Calculations on an O atom (neighbours Ga at 1.82 Å (which has 4 O), Zn at 1.90 Å (4 O), In at 2.15 Å (5 O); 2.56 Å from the defect) at interstitial H (charge 0; as H on metal; nearest metals Zn at 1.8 Å, In at 2.7 Å, In at 3.0 Å, Zn at 3.4 Å and Zn at 3.5 Å) in low-density amorphous InGaZnO₄ (5.24 g/cm³) with LAK on r²SCAN geometries (remark: a learned potential made the glass; this form is never the stable one in HSE06) yield a ¹⁷O isotropic hyperfine coupling constant of -42.1 MHz, a ¹⁷O HFC tensor principal value of least magnitude of -26.0 MHz, a ¹⁷O hyperfine principal value (intermediate in magnitude) of -26.1 MHz and a ¹⁷O hyperfine principal value (largest in magnitude) of -74.3 MHz.